CmI₃ (R3̄, No. 148)
functional: HSE06 hybrid DFT
calculated electronic band gap: 3.8 eV

K₂PbZrS₄ (P2/m, No. 10)
functional: r²SCAN+rVV10
atomic volume: 25 Å^3/atom

CdAlSbTe (R3m, No. 160)
functional: r²SCAN+rVV10
electron band mass: 0.11 m0

Sr₂Cu₂S₃ (C2/m, No. 12)
functional: r2SCAN meta-GGA
number of electrons in occupied 3d states per Cu atom: 9.8
Cu 3d-band center vs. VBM (occupied states): -1.90 eV
number of electrons in occupied 3p states per S atom: 5.3
S 3p-band center vs. VBM (occupied states): -3.34 eV

Tl3BiF6 (C2/m)
functional: r²SCAN shifted to the HSE06 gap+SOC
direct absorption edge (α = 1 μm⁻¹): 4.13 eV
calculated energy difference ΔE (absorption onset minus band gap): 0.54 eV
direct absorption edge (α = 10 μm⁻¹): 4.30 eV
direct optical absorption coefficient α at λ = 589 nm: 0.00 per μm
photovoltaic efficiency limit of a 0.5 μm film from direct optical transitions: 0.0 %

RbAg₂HfCl₈ (P1̄, No. 2)
functional: r²SCAN+rVV10
calculated fundamental gap including spin–orbit effects: 0.00 eV

Ba₂GeSb₂ (P2₁/c, No. 14)
functional: r²SCAN+rVV10
electron DOS effective mass: 1.0 m0
electron effective density of states (Nc) at 300 K: 2.6e+19 cm^-3
energy difference between the first and second conduction bands: 0.15 eV
mh*: 0.60 m0
hole density-of-states effective mass: 0.58 m0
effective density of states in the valence band at 300 K: 1.1e+19 cm^-3

Y4InGa12 (Im-3m)
functional: r2SCAN meta-GGA
absorptive part of the interband relative permittivity at 3 eV: 16
absorptive part of the interband relative permittivity at 5 eV: 6.8